Calculated properties

Within r2SCAN+rVV10, orthorhombic MgHg2S3 (Imm2, #44) is found to have a net spin moment of 0.00 Bohr magnetons per atom.
Within r²SCAN, tetragonal FePd2 (I4/mmm, #139) is found to have a calculated density of 10.50 g/cm3, a ΔE vs. competing phases of -8 meV atom⁻¹, an energy of cohesion of 4.44 eV/atom and an electronic density of states at the Fermi level N(EF) of 0.58 per eV per atom.
Within r2SCAN+rVV10, monoclinic CsHgGaSe3 (C2/c, #15) is found to have a net spin moment of 0.00 Bohr magnetons per atom.
Within HSE, monoclinic BaSr3Eu2Mg2Si4O16 (P2/c, #13) is found to have a computed E_gap of 3.24 eV.
Within r²SCAN, tetragonal Na4AgAu (P4/mcc, #124) is found to have an incompressibility of 23 GPa.
Within r²SCAN, PaTcGe (P-62m) is found to have a current spin polarization P (majority minus minority) of 0.00 %, a minimum plasma frequency over all directions of 1.65 eV, a maximum directional plasma frequency ωp,max of 3.59 eV, a ρλ product of 21.2 10⁻¹⁶ Ω m², a resistivity × electron MFP, best axis of 10.7 10⁻¹⁶ Ω m² and a resistivity × electron MFP, worst axis of 42.0 10⁻¹⁶ Ω m².
tetragonal CdGa2SnSb4 (I-4, #82) was studied in HSE (remark: without spin-orbit coupling), where its computed E_gap equals 0.24 eV.
Within RPBE, hexagonal Ni5O4S (P63/mmc, #194) (compare: mixture) is found to have a volume V from the Hammer–Hansen–Nørskov functional (RPBE) of 10.33 A^3/atom, an E_form (GGA-RPBE) of -0.399 eV/atom and a maximum local magnetic moment (RPBE) of 1.42 μ_B.
When Ni(NO3)2 (phase not stated) is measured, the formation enthalpy is -102.2 kcal/mol (298 K). Within r2SCAN+U, Ni(NO3)2 (P21/c) is found to have a formation energy per atom of -0.59 eV/atom.
Within r²SCAN, monoclinic LiLaYAuO6 (P21, #4) is found to have a calculated density of 7.25 g/cm3, a ΔE vs. competing phases of 36 meV atom⁻¹ and an energy of cohesion of 5.31 eV/atom.
Al2Ti2SnGeSiO13 (P3) was studied in r²SCAN, where its ΔE vs. competing phases equals 52 meV atom⁻¹.
cubic Nb3Ir4In2Sb3 (P-43m, #215) was studied in r2SCAN+rVV10, where its incompressibility equals 178 GPa.